First-principles data

| Formula | System | Functional | Remark | E_removal (easiest site found, any ligands from the surface) [eV] |
|---|---|---|---|---|
| O/GaAs(110) with 2.2 O atoms nm⁻² adsorbed on the originally clean surface | removal of one surface atom as AsO(g), A = 1.35 nm² per surface cell | r2SCAN+rVV10 | not checked against measurements; a rebuilt layer, which a real surface needn't reach; an upper bound | 4.64 |
| Si(111) surface, reconstructed (2×2) with adatoms and rest atoms and initially bare, after adsorbing 5.9 HCl per square nanometre | removal of one surface atom as SiCl2(g), A = 1.53 nm² per surface cell | rev-vdW-DF2//r2SCAN+rVV10 | not checked against measurements; a rebuilt layer, which a real surface needn't reach; an upper bound | 1.75 |
| 4H polytype SiC(11-20), adsorbed Br coverage 3.7 nm⁻² on the initially clean surface | removal of one surface atom as SiBr(g), A = 1.07 nm² per surface cell | r2SCAN+rVV10 | not checked against measurements; an upper bound | 5.53 |
| amorphous HfO₂ with 6.7 OH/nm² after adsorption of 0.8 HF/nm² | removal of one surface atom as H2O(g), A = 1.20 nm² per surface cell | RPBE//r2SCAN+rVV10 | not checked against measurements; a rebuilt layer, which a real surface needn't reach; an upper bound; one patch of a glass that a learned potential made | 0.71 |
| rearranged form of α-cristobalite SiO2(101) with NH2, after adsorbing 4.9 HF per nm² | removal of one surface atom as H2O(g), 1.63 nm² cell | rev-vdW-DF2//r2SCAN+rVV10 | not checked against measurements; an upper bound; the surface is metastable, as it has a lower form | 3.91 |
| Ge(110):H with one H on every top-layer Ge atom, plus 8.8 adsorbed H per nm² | removal of one surface atom as GeH4(g), A = 1.36 nm² per surface cell | rev-vdW-DF2//r2SCAN+rVV10 | not checked against measurements; a rebuilt layer, which a real surface needn't reach; an upper bound | 1.06 |
| initially bare Si-Co-Si-trilayer-terminated CoSi₂(111) after adsorption of 3.6 S per nm² | removal of one surface atom as SiS(g), A = 1.10 nm² per surface cell | RPBE//r2SCAN+rVV10 | not checked against measurements; a rebuilt layer, which a real surface needn't reach; an upper bound | 2.11 |
| initially unpassivated gold (100) surface with chlorine adsorbed to an areal density of 3.0 atoms/nm² | removal of one surface atom as AuCl(g), A = 1.34 nm² per surface cell | RPBE//r2SCAN+rVV10 | not checked against measurements; an upper bound | 1.85 |
| reconstruction of the clean β-phase Si₃N₄ (0001) face, with 2.7 N removed per nm² and 3 Br put in place of each | removal of one surface atom as SiBr4(g), A = 1.50 nm² per surface cell | rev-vdW-DF2//r2SCAN+rVV10 | not checked against measurements; a rebuilt layer, which a real surface needn't reach; an upper bound | 2.29 |
| initially bare TiN(100), after adsorbing 16.8 S per nm² | removal of one surface atom as Ti(g), 0.71 nm² cell | RPBE//r2SCAN+rVV10 | not checked against measurements; a rebuilt layer, which a real surface needn't reach; an upper bound; the slab may be too thin | 9.84 |
| initially bare ZrN(100), after adsorbing 28.6 O per nm² | removal of one surface atom as ZrO2(g), 0.84 nm² cell | rev-vdW-DF2//r2SCAN+rVV10 | not checked against measurements; a rebuilt layer, which a real surface needn't reach; an upper bound; the slab may be too thin | 9.72 |
| initially unpassivated tungsten (110) surface with nitrogen adsorbed to an areal density of 10.6 atoms/nm² | removal of one surface atom as W(g), A = 0.85 nm² per surface cell | RPBE//r2SCAN+rVV10 | not checked against measurements; a rebuilt layer, which a real surface needn't reach; an upper bound | 8.38 |
| initially unpassivated silver (111) surface with hydrogen adsorbed to an areal density of 3.5 atoms/nm² | removal of one surface atom as AgH(g), A = 0.86 nm² per surface cell | RPBE//r2SCAN+rVV10 | not checked against measurements; an upper bound | 2.04 |
| initially bare diamond(100), with symmetric dimers (2×1), after adsorbing 15.8 HF per nm² | removal of one surface atom as CF4(g), A = 1.01 nm² per surface cell | HSE06//r2SCAN+rVV10 | not checked against measurements; an upper bound; r2SCAN+rVV10's magnetism here may be an artefact | 4.94 |
| hydroxylated, reconstructed tetragonal SrTiO₃(001) with a SrO termination, twofold Sr-bridging OH and lattice OH, after adsorbing 0.8 HCl per nm² | removal of one surface atom as H2O(g), A = 1.21 nm² per surface cell | r2SCAN+rVV10 | not checked against measurements; a rebuilt layer, which a real surface needn't reach; an upper bound | 1.00 |
| rearranged form of bare C54-TiSi₂(001), after adsorbing 30.6 F per nm² | removal of one surface atom as TiF3(g), A = 1.57 nm² per surface cell | RPBE//r2SCAN+rVV10 | not checked against measurements; a rebuilt layer, which a real surface needn't reach; an upper bound; r2SCAN+rVV10's magnetism here may be an artefact | 1.10 |
| initially bare Cu₂O(111) surface at HCl coverage of 7.3 nm⁻² | removal of one surface atom as H2O(g), A = 1.24 nm² per surface cell | RPBE//r2SCAN+rVV10 | not checked against measurements; a rebuilt layer, which a real surface needn't reach; an upper bound | 0.68 |
| formerly bare NbN(100) after exchanging 7.7 N per nm² for F at 3 F per N | removal of one surface atom as NF3(g), A = 0.78 nm² per surface cell | RPBE//r2SCAN+rVV10 | not checked against measurements; a rebuilt layer, which a real surface needn't reach; an upper bound; r2SCAN+rVV10's magnetism here may be an artefact; the slab may be too thin | 11.90 |